First-principles data

Crystal & Space group & Method & Theoretical band gap [eV] \\
\hline
Ag$_3$Cu & P6$_3$/mmc, no. 194 & optB88-vdW & 0.0 \\